Computed values

Compound; Space group; System; measured; Method; Remark; Result
AgAlSeS; Cc; -; -; mBEEF; doubtful; hole effective mass (harmonic mean over directions) 0.778 mₑ
L12 SnNi₃; Pm-3m; biaxial ε∥ = +3%, (001) plane; -; HSE06; without LO-TO splitting; highest-frequency Γ mode without LO–TO splitting 250 1/cm
Cs₄SiGeS₆; Cm; -; -; HSE06; -; "shortest Ge–X distance (X in the first shell) 2.160 Å; longest center-to-vertex distance in the Ge coordination polyhedron 2.292 Å"
PbSnAu₂Na₂O₄; C2; lattice fixed to that of Ag₂Au₂SnPbO₄; -; HSE06; -; computed bandgap energy 1.88 eV
Sc₂LuS₃; P-3m1; -; -; HSE06; -; computed bandgap energy 0.00 eV
Li₂RbCsSe₂; P4mm; -; -; PBEsol on HSE06 bands + SOC; -; "one-third of the trace of the electron mobility tensor at 300 K 80.01 cm2/V·s; basal-plane component of the electron mobility tensor at 300 K 81.03 cm2/V·s; electron mobility along the c axis at 300 K 77.98 cm2/V·s"
AuIn₃O₆; P-1; -; -; SOGGA11; -; me* 0.25 mₑ
Cd4Se3Te; Cmmm; -; -; PBEsol; -; average volume per atom 23.5 Å^3/atom
Al₂Ga₂As₃Sb; Cmm2; -; -; MN15; -; computed direct gap Eg,dir 2.341 eV
HfO2; Pca21; -1.5% uniaxial strain along [001]; -; PBEsol; -; "strain-induced change in total energy 2.749 meV per atom; tension-positive uniaxial stress -5.073 GPa"
PdSiS₃; C2/m; -; -; optB88-vdW; -; enthalpy of formation -0.68 eV/atom
FePt4; I4/m; -; -; MACE-MPA-0 (machine-learned potential); -; "C44 116.3 GPa; Poisson's ratio (Voigt–Reuss–Hill average) 0.342; speed of sound (longitudinal, polycrystalline) 4.388 km s⁻¹; polycrystalline transverse sound velocity 2.148 km s⁻¹; θD from elastic constants 290.9 K"
NbHfAlO₆; P-31c; -; -; PBEsol; -; "lowest zone-center optical phonon frequency (negative if imaginary) -38.52 1/cm; average ε∞ 5.244; direction-averaged n(0) 2.290; optical birefringence (extraordinary minus ordinary) -0.344"
Ti₂LaSrO₆; I-42m; -; -; r2SCAN+rVV10; -; enthalpy of formation -3.60 eV/atom
AgRu₅W₂; Amm2; -; -; PBEsol; -; bulk modulus K 308 GPa
Ta2WGe2Si4; C222; -; -; r2SCAN; -; near-Fermi-level density of states (DOS, window half-width ≈ 0.2 eV) 0.203 states/eV per atom
cubic MoBaO₃; -; biaxial ε∥ = +2.4%, (001) plane; -; PET-MAD-S 1.6 (machine-learned potential); -; "strain-induced change in total energy 14.23 meV per atom; half-trace of the in-plane stress tensor (compression negative) 6.878 GPa"
thallium(I) oxide; P-3m1; -; -; r2SCAN+rVV10; without LO-TO splitting; highest-frequency Γ mode without LO–TO splitting 316 1/cm
TiZrGe; P-62m; -; -; MACE-MPA-0 (machine-learned potential); -; enthalpy of formation -0.76 eV/atom
InIrLaCa; Amm2; -; -; MS1; -; enthalpy of formation -0.47 eV/atom
PtSeTe; P3m1; -; -; mBEEF; -; "near-Fermi-level density of states (DOS, window half-width ≈ 0.2 eV) 0.305 states/eV per atom; Fermi-surface average of vF 4.711 10⁵ m/s"
LiMgRhH6; F-43m; -; -; PBEsol; -; average volume per atom 7.7 Å^3/atom
ZnMgO₂; C2/m; external pressure of 2.5 GPa; Mg0.5Zn0.5O (alloy): band gap = 4.5 eV (film); HSEsol; -; computed bandgap energy 4.03 eV
Sn₃PdCa₂; Cm; -; -; PBEsol; -; bulk modulus K 57 GPa
Ga₄Pb₃CaO₁₀; P1; -; -; r2SCAN; -; enthalpy of formation -1.84 eV/atom
TlMgRbF₄; I4mm; -; -; HSE06+BSE; -; "ground-state direct-exciton binding energy 0.975 eV; lowest bright exciton energy 4.377 eV; index of refraction at 589 nm (excitons included) 1.809"
Mo₃WSSe₇; P3m1; external pressure of 3 GPa; -; HSE06+D3(BJ); -; computed direct gap Eg,dir 1.520 eV
LiYO₂; P6₃/mmc; -; -; LDA+U; -; computed direct gap Eg,dir 3.428 eV
YKPo₂; P6₃/mmc; -; -; SG4; -; "average ε∞ 8.213; direction-averaged n(0) 2.866; optical birefringence (extraordinary minus ordinary) -0.554"
cadmium germanium nitride; R-3m; -; -; LDA; without LO-TO splitting; highest-frequency Γ mode without LO–TO splitting 899 1/cm
LaC8; P6/mmm; -; -; PBEsol; -; "C33 207.8 GPa; C44 20.31 GPa; Poisson's ratio (Voigt–Reuss–Hill average) 0.263"
Ga₂AgZr; P4/mmm; external pressure of 1.5 GPa; -; PBEsol; -; average volume per atom 16.9 Å^3/atom